TaCuCs2S4 (space group No. 5)
functional: r2SCAN+rVV10
density: 4.42 g/cm³
energy above competing phases: -18 meV/atom
cohesive energy: 4.61 eV/atom

CuAgF8 (space group No. 12)
functional: GGA-PBE
density: 3.56 g/cm³
cohesive energy: 2.44 eV/atom

Cs3SnF5 (space group Cm)
functional: r2SCAN+rVV10
density: 4.59 g/cm³
cohesive energy: 3.95 eV/atom

CuLiK2O2 (space group No. 69)
functional: r²SCAN
density: 2.54 g/cm³
energy above competing phases: 50 meV/atom
cohesive energy: 3.46 eV/atom

Nb4CsCl11 (space group No. 51)
functional: r2SCAN+rVV10
density: 3.98 g/cm³
energy above competing phases: -14 meV/atom
cohesive energy: 4.39 eV/atom

elemental bromine (space group No. 71)
functional: r2SCAN+D3
density: 4.39 g/cm³
energy above competing phases: 132 meV/atom
states at Fermi level: 0.50 per eV per atom
experimental value: Br (solid, Cmce): density 3.937 g/cm³ (265.9 K, solid at melting point)

RbGeBO4 (space group No. 159)
functional: GGA-PBE
density: 4.10 g/cm³
cohesive energy: 5.25 eV/atom

Tl3BS3 (space group No. 11)
functional: GGA-PBE
density: 6.09 g/cm³
energy above competing phases: -9 meV/atom
cohesive energy: 3.49 eV/atom

IrThCl (space group No. 129)
functional: r2SCAN+rVV10
density: 11.05 g/cm³
cohesive energy: 6.58 eV/atom
states at Fermi level: 0.469 per eV per atom

sodium tetrathiovanadate (space group No. 217)
functional: r²SCAN
density: 2.37 g/cm³
energy above competing phases: 35 meV/atom
cohesive energy: 3.68 eV/atom

YLi2NaP2 (space group No. 164)
functional: r²SCAN
density: 2.95 g/cm³
energy above competing phases: 10 meV/atom
cohesive energy: 3.60 eV/atom

Ca3Ge4B12 (space group No. 10)
functional: GGA-PBE
density: 3.49 g/cm³
cohesive energy: 5.35 eV/atom
states at Fermi level: 0.15 per eV per atom